Relaxed structures from a DFT study of these cases:
- a 2-atom Nb cluster on monolayer WS2
- a single Nb adatom on monolayer WS2
- a 3-atom Nb cluster on monolayer WS2
- a 4-atom Nb cluster on monolayer WS2
- a 5-atom Nb cluster on monolayer WS2
- a 6-atom Nb cluster on monolayer WS2

They can include metastable forms and reference structures, such as a clean host or a free molecule. Learned potentials proposed many of the starting structures, and made any amorphous part.

A slab (Nb5S32W16, net moment 1 μB), relaxed in r2SCAN+rVV10:
53
Lattice="12.6804 0 0 6.3402 10.9816 0 0 0 21.6" pbc="T T F"
S 1.596 0.898 1.988
S 4.752 0.927 1.982
S 7.934 0.915 1.979
S 11.112 0.927 1.997
S 9.515 3.64 1.97
S 12.689 3.65 1.982
S 3.175 3.675 1.997
S 6.342 3.667 1.983
S 4.737 6.4 2.018
S 7.902 6.41 1.99
S 11.071 6.419 2.026
S 14.281 6.421 1.984
S 6.354 9.141 2.01
S 9.539 9.125 2.045
S 12.651 9.177 1.97
S 15.883 9.171 1.971
W 6.336 0.019 3.544
W 9.52 0.009 3.548
W 1.6 2.736 3.544
W 7.928 2.74 3.544
W 9.46 5.454 3.542
W 12.679 5.498 3.535
W 14.247 8.289 3.501
W 3.191 0.015 3.554
W 4.768 2.752 3.55
W 11.092 2.763 3.554
W 6.34 5.48 3.562
W 15.832 5.484 3.569
W 7.924 8.205 3.583
W 11.163 8.232 3.586
W 17.435 8.238 3.564
W 6.352 10.979 3.562
S 1.593 0.91 5.12
S 4.767 0.925 5.124
S 7.934 0.922 5.108
S 11.101 0.927 5.115
S 3.156 3.617 5.142
S 9.494 3.642 5.125
S 6.347 3.651 5.121
S 12.724 3.691 5.13
S 7.918 6.383 5.139
S 14.136 6.517 5.141
S 6.339 9.151 5.131
S 15.843 9.156 5.101
S 4.758 6.407 5.155
S 9.522 9.152 5.151
S 12.767 9.215 5.195
S 10.998 6.218 5.265
Nb 11.249 8.092 6.704
Nb 15.491 5.42 6.836
Nb 13.598 7.235 7.37
Nb 13.491 4.361 7.501
Nb 11.509 5.757 7.621

A slab (Nb5S32W16, net moment 1 μB), relaxed in r2SCAN+rVV10:
53
Lattice="12.6804 0 0 6.3402 10.9816 0 0 0 21.6" pbc="T T F"
S 1.593 0.904 1.973
S 7.927 0.914 1.969
S 11.096 0.916 1.964
S 4.756 0.958 2.039
S 6.317 3.649 2.014
S 3.174 3.663 2.043
S 9.507 3.665 1.969
S 12.675 3.672 1.973
S 4.733 6.391 2.014
S 7.926 6.406 1.978
S 11.115 6.407 1.995
S 14.303 6.386 2.039
S 6.343 9.146 1.969
S 9.521 9.168 1.995
S 12.685 9.154 1.984
S 15.851 9.153 1.969
W 6.371 0 3.546
W 9.515 0.003 3.534
W 7.941 2.731 3.536
W 11.09 2.743 3.533
W 14.229 2.724 3.547
W 6.34 5.491 3.539
W 9.514 5.488 3.541
W 7.925 8.241 3.541
W 14.281 8.262 3.546
W 17.431 8.257 3.536
W 19.016 10.978 3.533
W 3.152 0.015 3.564
W 4.747 2.794 3.607
W 3.208 5.46 3.607
W 12.684 5.468 3.565
W 11.105 8.242 3.554
S 1.55 0.899 5.121
S 7.946 0.915 5.111
S 11.093 0.914 5.094
S 12.649 3.638 5.121
S 9.517 3.656 5.102
S 7.931 6.409 5.105
S 11.092 6.403 5.109
S 6.339 9.16 5.102
S 9.507 9.15 5.109
S 12.69 9.157 5.116
S 15.861 9.17 5.111
S 4.775 0.879 5.154
S 6.432 3.695 5.197
S 14.244 6.442 5.154
S 4.83 6.468 5.197
S 2.948 3.533 5.373
Nb 4.705 2.867 6.789
Nb 3.25 5.386 6.789
Nb 5.816 5.188 7.306
Nb 2.619 3.343 8.184
Nb 4.534 4.448 9.127

A slab (Nb5S32W16, net moment 1 μB), relaxed in r2SCAN+rVV10:
53
Lattice="12.6804 0 0 6.3402 10.9816 0 0 0 21.6" pbc="T T F"
S 4.772 0.923 1.949
S 1.567 0.919 1.966
S 7.936 0.92 1.993
S 11.097 0.915 2.001
S 3.166 3.669 1.962
S 6.347 3.654 1.959
S 9.517 3.691 2.029
S 12.672 3.656 1.971
S 4.742 6.425 1.974
S 7.934 6.417 2.03
S 11.1 6.413 2.031
S 14.265 6.417 1.984
S 6.36 9.137 2.032
S 9.504 9.146 2.001
S 12.665 9.134 2.016
S 15.857 9.15 2.007
W 3.184 0.038 3.509
W 6.329 0.017 3.538
W 4.753 2.748 3.525
W 7.905 2.758 3.55
W 14.265 2.751 3.532
W 6.302 5.466 3.528
W 12.704 5.464 3.549
W 15.849 5.491 3.539
W 0.012 0.012 3.559
W 9.514 0.002 3.566
W 11.119 2.749 3.558
W 9.524 5.523 3.59
W 4.753 8.216 3.571
W 7.96 8.231 3.587
W 11.058 8.23 3.567
W 14.274 8.226 3.564
S 1.604 0.935 5.099
S 4.752 0.934 5.097
S 7.913 0.921 5.109
S 11.104 0.918 5.123
S 12.704 3.649 5.124
S 3.171 3.658 5.091
S 6.313 3.652 5.11
S 4.74 6.382 5.121
S 14.278 6.393 5.118
S 12.674 9.165 5.125
S 15.851 9.15 5.128
S 9.506 3.625 5.161
S 6.342 9.158 5.151
S 9.502 9.273 5.168
S 7.791 6.298 5.252
S 11.208 6.332 5.28
Nb 9.451 5.613 6.753
Nb 8.162 8.063 6.889
Nb 10.803 8.192 6.85
Nb 7.859 6.373 8.759
Nb 10.001 7.206 8.948

A slab (Nb5S32W16, net moment 1 μB), relaxed in PBEsol:
53
Lattice="12.5852 0 0 6.2926 10.8991 0 0 0 21.4378" pbc="T T F"
S 7.873 0.906 1.949
S 9.443 3.607 1.933
S 12.597 3.617 1.945
S 14.182 6.366 1.946
S 12.547 9.105 1.944
S 15.767 9.104 1.932
S 1.586 0.894 1.962
S 4.716 0.92 1.96
S 11.028 0.92 1.966
S 3.152 3.649 1.976
S 6.292 3.634 1.954
S 4.697 6.346 1.99
S 7.839 6.363 1.95
S 10.987 6.378 1.985
S 6.306 9.074 1.975
S 9.47 9.058 2.018
W 3.165 0.014 3.535
W 6.293 0.017 3.524
W 9.446 0.006 3.521
W 1.587 2.719 3.524
W 4.731 2.734 3.534
W 7.869 2.72 3.518
W 11.01 2.745 3.523
W 6.297 5.437 3.531
W 9.389 5.413 3.501
W 12.584 5.454 3.496
W 14.147 8.224 3.465
W 17.302 8.177 3.533
W 6.303 10.897 3.534
W 15.711 5.441 3.554
W 7.864 8.142 3.553
W 11.072 8.167 3.57
S 1.577 0.904 5.101
S 4.733 0.914 5.109
S 7.877 0.916 5.09
S 11.016 0.922 5.09
S 3.13 3.588 5.141
S 6.304 3.627 5.102
S 9.427 3.623 5.1
S 12.627 3.678 5.115
S 7.868 6.332 5.112
S 4.736 6.363 5.136
S 14.011 6.474 5.101
S 6.289 9.081 5.106
S 9.44 9.084 5.13
S 15.721 9.078 5.079
S 10.912 6.174 5.222
S 12.685 9.145 5.177
Nb 15.416 5.451 6.734
Nb 11.155 8.055 6.656
Nb 13.5 7.226 7.298
Nb 13.434 4.368 7.421
Nb 11.438 5.728 7.553

A slab (Nb5S32W16, net moment 1 μB), relaxed in rev-vdW-DF2:
53
Lattice="12.6932 0 0 6.3466 10.9926 0 0 0 21.6218" pbc="T T F"
S 1.598 0.901 1.981
S 4.755 0.928 1.976
S 7.94 0.915 1.967
S 11.124 0.927 1.986
S 9.523 3.642 1.956
S 3.176 3.679 1.994
S 6.346 3.669 1.973
S 12.703 3.654 1.97
S 4.739 6.404 2.009
S 7.91 6.416 1.976
S 11.084 6.425 2.016
S 14.295 6.425 1.976
S 9.55 9.135 2.038
S 6.362 9.15 1.998
S 12.662 9.184 1.961
S 15.9 9.18 1.955
W 6.345 0.019 3.548
W 9.527 0.007 3.548
W 7.935 2.742 3.545
W 9.47 5.457 3.539
W 12.691 5.501 3.542
W 14.266 8.298 3.502
W 3.193 0.015 3.562
W 1.6 2.741 3.553
W 4.771 2.756 3.558
W 11.102 2.767 3.553
W 6.348 5.485 3.563
W 15.847 5.489 3.58
W 7.934 8.211 3.585
W 11.174 8.239 3.593
W 17.452 8.246 3.564
W 6.358 10.991 3.564
S 1.592 0.91 5.14
S 4.773 0.924 5.144
S 7.943 0.923 5.125
S 11.11 0.928 5.128
S 9.504 3.646 5.139
S 6.355 3.656 5.139
S 6.345 9.159 5.146
S 15.86 9.164 5.116
S 3.158 3.62 5.169
S 12.734 3.697 5.153
S 4.77 6.415 5.17
S 7.929 6.387 5.154
S 14.147 6.526 5.157
S 9.53 9.162 5.168
S 12.791 9.227 5.21
S 11.005 6.225 5.279
Nb 11.267 8.111 6.722
Nb 15.512 5.45 6.853
Nb 13.612 7.252 7.401
Nb 13.516 4.376 7.516
Nb 11.524 5.772 7.642

A slab (Nb5S32W16, net moment 1 μB), relaxed in PBEsol:
53
Lattice="12.5852 0 0 6.2926 10.8991 0 0 0 21.4378" pbc="T T F"
S 1.551 0.912 1.93
S 4.739 0.917 1.911
S 3.142 3.643 1.927
S 6.302 3.628 1.926
S 12.574 3.628 1.935
S 4.708 6.379 1.943
S 7.878 0.914 1.961
S 11.014 0.909 1.97
S 9.446 3.669 1.999
S 7.878 6.368 2.004
S 11.008 6.367 2.005
S 14.157 6.372 1.951
S 6.315 9.066 2.003
S 9.433 9.068 1.975
S 12.568 9.062 1.987
S 15.74 9.081 1.977
W 0.012 0.01 3.533
W 3.16 0.04 3.476
W 6.28 0.016 3.508
W 9.443 0.002 3.539
W 4.718 2.728 3.494
W 7.847 2.739 3.522
W 11.035 2.731 3.531
W 14.157 2.731 3.5
W 6.256 5.425 3.504
W 12.607 5.422 3.519
W 15.729 5.45 3.509
W 4.72 8.155 3.547
W 14.166 8.165 3.538
W 9.448 5.479 3.574
W 7.896 8.167 3.568
W 10.982 8.171 3.551
S 1.595 0.929 5.073
S 4.715 0.926 5.071
S 7.852 0.915 5.084
S 11.021 0.913 5.099
S 3.147 3.629 5.065
S 6.266 3.623 5.087
S 9.433 3.592 5.143
S 12.609 3.622 5.101
S 4.702 6.333 5.098
S 14.169 6.344 5.093
S 6.293 9.091 5.135
S 12.584 9.1 5.108
S 15.732 9.082 5.106
S 9.426 9.218 5.137
S 7.72 6.242 5.238
S 11.138 6.277 5.255
Nb 9.388 5.559 6.699
Nb 8.103 8.02 6.835
Nb 10.744 8.132 6.777
Nb 7.807 6.338 8.7
Nb 9.93 7.187 8.88

A slab (Nb5S32W16, net moment 1 μB), relaxed in rev-vdW-DF2:
53
Lattice="12.6932 0 0 6.3466 10.9926 0 0 0 21.6218" pbc="T T F"
S 4.777 0.925 1.937
S 6.354 3.658 1.949
S 1.567 0.919 1.955
S 7.945 0.922 1.985
S 11.108 0.916 1.993
S 3.169 3.672 1.951
S 9.527 3.698 2.023
S 12.684 3.657 1.958
S 4.748 6.432 1.963
S 7.944 6.422 2.024
S 11.107 6.419 2.024
S 14.279 6.425 1.973
S 6.367 9.146 2.023
S 12.678 9.143 2.006
S 9.514 9.151 1.994
S 15.873 9.16 1.998
W 3.187 0.039 3.511
W 6.335 0.017 3.54
W 4.758 2.751 3.528
W 14.279 2.754 3.534
W 6.307 5.471 3.532
W 12.717 5.466 3.549
W 15.864 5.496 3.54
W 0.012 0.011 3.563
W 9.523 0.002 3.571
W 7.913 2.763 3.554
W 11.131 2.753 3.563
W 9.532 5.528 3.603
W 4.759 8.225 3.575
W 7.965 8.239 3.594
W 11.074 8.24 3.575
W 14.288 8.235 3.567
S 1.607 0.936 5.115
S 4.756 0.934 5.114
S 7.919 0.923 5.125
S 11.116 0.92 5.141
S 3.174 3.662 5.107
S 6.319 3.656 5.127
S 12.718 3.653 5.142
S 4.742 6.388 5.136
S 14.292 6.398 5.132
S 12.691 9.177 5.143
S 15.867 9.159 5.145
S 9.515 3.625 5.182
S 6.346 9.168 5.17
S 9.508 9.284 5.179
S 7.794 6.305 5.268
S 11.227 6.338 5.29
Nb 9.466 5.618 6.773
Nb 8.172 8.074 6.92
Nb 10.821 8.197 6.863
Nb 7.875 6.367 8.777
Nb 10.024 7.227 8.968

A slab (Nb6S32W16, net moment 2 μB), relaxed in r2SCAN+rVV10:
54
Lattice="12.6804 0 0 6.3402 10.9816 0 0 0 21.6" pbc="T T F"
S 7.938 0.895 1.95
S 1.577 0.93 1.992
S 4.753 0.905 1.957
S 11.089 0.926 1.999
S 3.145 3.666 1.965
S 6.344 3.666 1.969
S 9.539 3.706 2.048
S 12.671 3.66 2.019
S 4.791 6.401 2.025
S 7.947 6.407 2.024
S 11.08 6.391 2.045
S 14.241 6.408 1.974
S 12.682 9.134 1.99
S 15.857 9.14 1.995
S 6.328 9.171 1.98
S 9.522 9.161 1.976
W 3.17 0.008 3.543
W 6.345 0.002 3.525
W 4.738 2.737 3.506
W 7.934 2.721 3.502
W 6.373 5.453 3.549
W 15.823 5.501 3.522
W 7.919 8.295 3.539
W 15.847 10.974 3.55
W 12.676 0.007 3.559
W 11.097 2.722 3.598
W 14.266 2.751 3.563
W 9.495 5.506 3.62
W 12.699 5.482 3.579
W 14.27 8.22 3.556
W 4.768 8.251 3.566
W 11.088 8.252 3.562
S 1.592 0.92 5.118
S 4.768 0.926 5.094
S 7.905 0.922 5.101
S 11.093 0.887 5.136
S 6.34 3.483 5.116
S 3.2 3.691 5.126
S 12.69 3.65 5.149
S 14.298 6.408 5.139
S 15.851 9.148 5.126
S 6.336 9.175 5.128
S 9.51 9.178 5.117
S 12.689 9.168 5.105
S 4.666 6.419 5.184
S 11.147 6.432 5.155
S 7.889 6.557 5.165
S 9.489 3.521 5.29
Nb 6.502 5.341 6.733
Nb 9.354 5.517 6.744
Nb 6.277 2.749 7.365
Nb 8.603 3.491 7.625
Nb 4.067 4.091 7.595
Nb 4.163 6.313 7.552

A slab (Nb6S32W16), relaxed in r2SCAN+rVV10:
54
Lattice="12.6804 0 0 6.3402 10.9816 0 0 0 21.6" pbc="T T F"
S 1.572 0.907 2.03
S 4.749 0.896 1.956
S 7.943 0.919 1.998
S 11.094 0.904 2.031
S 12.677 3.65 2.014
S 3.148 3.666 1.994
S 6.36 3.677 1.956
S 9.522 3.65 2.004
S 4.742 6.425 1.989
S 7.931 6.41 1.977
S 11.101 6.377 1.976
S 14.271 6.403 2.005
S 12.699 9.129 1.976
S 6.323 9.164 2.007
S 9.493 9.174 2
S 15.849 9.157 2.019
W 4.783 2.739 3.497
W 6.331 5.511 3.531
W 7.904 8.226 3.549
W 11.098 8.21 3.518
W 12.677 10.973 3.521
W 3.183 0.032 3.56
W 1.583 2.743 3.577
W 11.095 2.74 3.585
W 7.916 2.759 3.556
W 3.181 5.497 3.564
W 9.511 5.488 3.555
W 12.681 5.488 3.567
W 14.266 8.226 3.57
W 17.432 8.239 3.575
W 6.331 10.968 3.595
W 15.847 10.977 3.59
S 7.887 0.933 5.138
S 4.879 0.988 5.133
S 3.216 3.636 5.149
S 6.3 3.679 5.099
S 9.496 3.667 5.131
S 12.681 3.671 5.142
S 4.759 6.402 5.131
S 7.92 6.402 5.119
S 11.087 6.41 5.118
S 14.27 6.397 5.138
S 6.344 9.135 5.147
S 9.535 9.109 5.085
S 12.63 9.142 5.14
S 15.843 9.142 5.147
S 1.564 0.945 5.183
S 11.085 0.913 5.158
Nb 3.352 0.461 7.031
Nb 6.022 1.216 7.268
Nb 3.727 2.908 7.531
Nb 9.761 9.015 7.513
Nb 5.925 3.543 7.588
Nb 11.894 9.67 7.611

A slab (Nb6S32W16, net moment 2 μB), relaxed in r2SCAN+rVV10:
54
Lattice="12.6804 0 0 6.3402 10.9816 0 0 0 21.6" pbc="T T F"
S 1.585 0.915 1.996
S 4.747 0.92 1.983
S 7.933 0.921 1.983
S 11.095 0.915 1.997
S 3.171 3.651 1.983
S 6.34 3.661 1.99
S 9.51 3.651 1.983
S 12.68 3.657 2.006
S 4.764 6.41 1.983
S 7.917 6.41 1.983
S 11.089 6.402 2.009
S 14.271 6.402 2.01
S 6.34 9.15 1.997
S 9.508 9.153 2.005
S 12.68 9.158 2.009
S 15.853 9.153 2.006
W 6.34 0.024 3.546
W 3.191 5.479 3.546
W 9.489 5.479 3.546
W 0 0 3.563
W 3.179 0.013 3.555
W 9.502 0.013 3.556
W 1.6 2.746 3.556
W 4.755 2.745 3.555
W 7.925 2.746 3.555
W 11.08 2.746 3.556
W 6.34 5.491 3.555
W 12.681 5.49 3.551
W 4.762 8.223 3.556
W 7.918 8.223 3.556
W 11.095 8.236 3.551
W 14.266 8.237 3.551
S 1.59 0.918 5.119
S 4.761 0.923 5.124
S 7.919 0.923 5.125
S 11.091 0.918 5.119
S 12.68 3.633 5.142
S 3.18 3.662 5.125
S 6.34 3.661 5.116
S 9.501 3.662 5.125
S 4.759 6.397 5.125
S 7.922 6.397 5.125
S 6.34 9.146 5.119
S 9.486 9.165 5.142
S 15.874 9.165 5.142
S 11.038 6.373 5.191
S 14.323 6.373 5.191
S 12.68 9.218 5.191
Nb 12.68 5.61 6.808
Nb 11.198 8.177 6.808
Nb 14.163 8.177 6.807
Nb 11.398 6.581 8.883
Nb 13.962 6.581 8.882
Nb 12.68 8.802 8.882

A slab (Nb6S32W16), relaxed in PBEsol:
54
Lattice="12.5852 0 0 6.2926 10.8991 0 0 0 21.4378" pbc="T T F"
S 4.706 0.882 1.919
S 6.318 3.652 1.914
S 11.021 6.325 1.943
S 7.875 6.364 1.94
S 12.61 9.055 1.938
S 1.563 0.9 2.006
S 7.89 0.914 1.963
S 11.012 0.896 2.006
S 3.118 3.643 1.962
S 9.452 3.622 1.973
S 12.582 3.623 1.986
S 4.701 6.381 1.956
S 14.167 6.354 1.979
S 6.272 9.099 1.977
S 9.422 9.11 1.972
S 15.73 9.089 1.992
W 3.158 0.031 3.55
W 4.747 2.72 3.453
W 7.854 2.74 3.528
W 9.439 5.448 3.526
W 12.587 5.448 3.544
W 3.161 5.455 3.543
W 6.282 5.472 3.495
W 11.02 8.148 3.488
W 7.845 8.164 3.52
W 14.157 8.164 3.546
W 12.584 10.887 3.484
W 11.012 2.72 3.561
W 14.156 2.724 3.554
W 17.302 8.176 3.552
W 6.287 10.886 3.575
W 15.724 10.895 3.568
S 7.815 0.928 5.119
S 11.001 0.906 5.139
S 4.846 0.982 5.078
S 3.203 3.597 5.13
S 9.422 3.641 5.107
S 12.585 3.645 5.123
S 6.243 3.653 5.069
S 4.73 6.348 5.112
S 14.165 6.348 5.119
S 7.858 6.352 5.093
S 11 6.368 5.098
S 9.466 9.027 5.062
S 6.3 9.064 5.129
S 12.526 9.081 5.122
S 15.724 9.071 5.128
S 1.55 0.945 5.172
Nb 3.351 0.397 6.951
Nb 5.981 1.199 7.198
Nb 3.681 2.853 7.464
Nb 5.875 3.53 7.51
Nb 9.744 8.884 7.454
Nb 11.862 9.599 7.536

A slab (Nb6S32W16), relaxed in rev-vdW-DF2:
54
Lattice="12.6932 0 0 6.3466 10.9926 0 0 0 21.6218" pbc="T T F"
S 4.751 0.895 1.94
S 6.367 3.681 1.939
S 1.575 0.911 2.022
S 7.952 0.919 1.988
S 11.105 0.904 2.024
S 3.151 3.672 1.989
S 9.534 3.653 1.994
S 12.693 3.655 2.009
S 4.74 6.435 1.976
S 7.942 6.417 1.959
S 11.117 6.384 1.969
S 14.288 6.41 2.002
S 12.713 9.138 1.969
S 6.326 9.175 1.993
S 9.507 9.18 1.986
S 15.861 9.167 2.013
W 4.789 2.74 3.495
W 6.335 5.521 3.524
W 7.912 8.234 3.545
W 11.111 8.22 3.527
W 12.686 10.986 3.524
W 3.186 0.025 3.565
W 1.587 2.747 3.585
W 11.108 2.743 3.591
W 7.923 2.763 3.557
W 3.188 5.504 3.574
W 9.52 5.494 3.555
W 12.698 5.494 3.576
W 14.278 8.234 3.579
W 17.45 8.247 3.578
W 6.34 10.978 3.599
W 15.86 10.987 3.596
S 4.874 0.984 5.133
S 6.305 3.69 5.108
S 9.505 3.672 5.146
S 4.771 6.409 5.148
S 7.925 6.408 5.128
S 11.096 6.416 5.137
S 9.54 9.113 5.097
S 1.571 0.943 5.199
S 7.891 0.937 5.157
S 11.098 0.912 5.176
S 3.227 3.632 5.175
S 12.694 3.674 5.163
S 14.287 6.404 5.162
S 6.353 9.142 5.163
S 15.861 9.149 5.167
S 12.636 9.163 5.169
Nb 3.377 0.458 7.065
Nb 6.031 1.224 7.282
Nb 9.786 9.029 7.543
Nb 3.747 2.929 7.567
Nb 5.965 3.575 7.59
Nb 11.93 9.704 7.633

A slab (Nb6S32W16, net moment 2 μB), relaxed in PBEsol:
54
Lattice="12.5852 0 0 6.2926 10.8991 0 0 0 21.4378" pbc="T T F"
S 1.574 0.909 1.966
S 4.711 0.914 1.952
S 7.875 0.914 1.952
S 11.011 0.909 1.966
S 3.147 3.623 1.952
S 6.293 3.633 1.962
S 9.438 3.622 1.952
S 12.585 3.627 1.972
S 4.729 6.362 1.952
S 7.856 6.362 1.952
S 11.008 6.356 1.979
S 14.162 6.356 1.979
S 6.293 9.081 1.965
S 9.434 9.086 1.972
S 12.585 9.087 1.979
S 15.737 9.086 1.972
W 0 0 3.535
W 3.154 0.011 3.53
W 6.293 0.022 3.52
W 9.431 0.011 3.53
W 1.587 2.726 3.53
W 4.719 2.724 3.531
W 7.867 2.724 3.531
W 10.999 2.726 3.53
W 3.165 5.439 3.52
W 9.42 5.439 3.52
W 12.585 5.44 3.525
W 6.293 5.45 3.531
W 4.725 8.162 3.53
W 7.86 8.162 3.53
W 11.004 8.179 3.525
W 14.167 8.179 3.525
S 1.577 0.911 5.097
S 4.727 0.913 5.103
S 7.859 0.912 5.104
S 11.008 0.911 5.097
S 3.154 3.637 5.103
S 6.292 3.633 5.096
S 9.432 3.637 5.103
S 12.585 3.598 5.125
S 4.72 6.35 5.103
S 7.866 6.35 5.103
S 6.293 9.078 5.097
S 9.409 9.1 5.125
S 15.762 9.1 5.125
S 10.955 6.325 5.155
S 14.215 6.325 5.156
S 12.585 9.148 5.156
Nb 12.585 5.559 6.755
Nb 11.106 8.12 6.755
Nb 14.064 8.12 6.755
Nb 11.309 6.529 8.815
Nb 13.861 6.529 8.815
Nb 12.585 8.74 8.815

A slab (Nb6S32W16, net moment 2 μB), relaxed in rev-vdW-DF2:
54
Lattice="12.6932 0 0 6.3466 10.9926 0 0 0 21.6218" pbc="T T F"
S 1.588 0.916 1.99
S 4.752 0.921 1.974
S 7.941 0.921 1.974
S 11.106 0.916 1.99
S 3.174 3.655 1.973
S 6.347 3.664 1.983
S 9.519 3.655 1.973
S 12.694 3.657 1.993
S 4.769 6.417 1.973
S 7.924 6.416 1.973
S 11.101 6.409 1.999
S 14.285 6.409 1.999
S 6.346 9.16 1.989
S 9.514 9.165 1.993
S 12.693 9.166 1.999
S 15.872 9.164 1.993
W 6.347 0.024 3.55
W 0 0 3.568
W 3.182 0.011 3.562
W 9.511 0.011 3.561
W 1.601 2.75 3.561
W 4.759 2.748 3.559
W 7.934 2.748 3.56
W 11.093 2.75 3.56
W 3.194 5.485 3.55
W 6.346 5.497 3.56
W 9.499 5.484 3.55
W 12.693 5.486 3.552
W 4.766 8.232 3.561
W 7.928 8.232 3.56
W 11.098 8.25 3.552
W 14.289 8.25 3.552
S 1.592 0.919 5.138
S 4.767 0.923 5.143
S 7.926 0.923 5.143
S 11.101 0.92 5.137
S 3.183 3.667 5.142
S 6.346 3.664 5.133
S 9.511 3.666 5.142
S 4.762 6.404 5.143
S 7.931 6.404 5.142
S 6.347 9.154 5.137
S 12.693 3.63 5.165
S 11.053 6.381 5.194
S 14.334 6.381 5.195
S 9.49 9.177 5.165
S 12.693 9.223 5.195
S 15.896 9.177 5.165
Nb 12.693 5.612 6.821
Nb 11.207 8.187 6.821
Nb 14.18 8.187 6.821
Nb 11.406 6.585 8.895
Nb 13.98 6.585 8.894
Nb 12.693 8.815 8.894
